Computed values

- Sn2Al3CoSc3 in No. 157, Ga substituting for Al (Ga_Al), 1 in 9: r2SCAN lattice parameter a 6.965 Å, unit cell dimension c 4.064 Å, mean dopant-site bond length (CN = 10) 2.825 Å, relative change in volume per atom -0.049 %
- KEuPdO3 in C2/m, Pb substituting for Eu, 1 in 6: r2SCAN cell spin magnetic moment 31 μ_B, maximum site-projected spin moment 6.169 μ_B
- SnGe4Si in No. 6: r2SCAN lattice parameter a 7.094 Å, b lattice parameter 4.085 Å, unit cell dimension c 10.02 Å
- Cu2YLa in No. 225, Co substituting for Cu (Co_Cu), 1 in 16: r2SCAN near-Fermi-level density of states (DOS, window half-width ≈ 0.4 eV) 0.754 states/eV per atom
- W6NbTa5 in No. 71, neutral W vacancy (V_W) (next to 1 Nb and 7 Ta), 24-atom cell, from the pure elements: r2SCAN+SOC (remark: doubtful: it includes the strain energy of another functional's geometry) E_form 3.35 eV
- AlCo4Nb in No. 216: PBEsol+DMFT largest paramagnetic-state d-shell local moment at long times 0.226 μ_B, largest equal-time local magnetic moment of any d shell 1.741 μ_B
- IrRu5V2 in No. 38, neutral Ru on the vanadium site (Ru_V) (site 2 of 2), 32-atom cell, from the pure elements: r2SCAN E_form 0.42 eV
- Ni3PdPtFe5(010) surface in No. 38, 3.6 Å film: HSE06 theoretical band gap 0.00 eV
- ZnZr2N in No. 194, neutral Zn vacancy (V_Zn), 32-atom cell, from the pure elements: r2SCAN+SOC (remark: doubtful: it includes the strain energy of another functional's geometry) E_form 2.19 eV
- Ag4Al3 in Cm, (010) surface, 4.4 Å film: EAM (force field) γ_surf 1.17 J/m^2
- Ga2ZrMg in No. 123: r2SCAN near-Fermi-level density of states (DOS, window half-width ≈ 0.4 eV) 0.296 states/eV per atom
- In2Mg in No. 139, neutral Mg on the In site (Mg_In), 27-atom cell, Mg-rich: LDA (remark: doubtful: it includes the strain energy of another functional's geometry) E_form -0.21 eV